Crystal, Symmetry, Case, Functional, Volume [A^3/atom]
ordered Be3Cd0.5Hg0.5S4, "F-43m, no. 216", -, DFT-LDA, 16
NbRuCo2, I4/mmm, -, DFT (PBEsol), 12
ZnRuLaSr3O8, "Amm2, no. 38", ε_biax = -0.8% in the (100) plane, DFT (PBEsol), 13
GaInZnSe3Te, "P1, no. 1", -, HSE06 hybrid DFT, 28
CuZnS2O8, C2/m, +0.75% biaxial strain in the (001) plane, r2SCAN meta-GGA, 11
Sn2NiCu2Ag3, "R3m, no. 160", at 12 GPa, DFT (PBEsol), 15
BiLuLa3Sb3, "Amm2, no. 38", ε_biax = +0.75% in the (001) plane, r2SCAN meta-GGA, 34
Ru3WZr2Si3, "Amm2, no. 38", -, DFT (PBEsol), 15